Calculated properties

1. Si on Ga's site with added H near the interface of Si3N4 on the polar faces of Al0.25Ga0.75N, 3.2 Å into the Al0.25Ga0.75N from interface 1, the metal face, (0001), of Al0.25Ga0.75N against Si3N4: hybrid DFT (HSE06) (remark: one site in one model; the passivant doesn't stay bonded at the defect; not checked against measurements) H passivation (binding) energy vs. interstitial H at 5.8 Å depth in Al0.25Ga0.75N, EF − E_VBM = 0 in Al0.25Ga0.75N, positive if bound -0.58 eV, energy gained by moving H from an interstitial site 5.8 Å into Al0.25Ga0.75N to the bound site, EF at the gap centre of Al0.25Ga0.75N -0.58 eV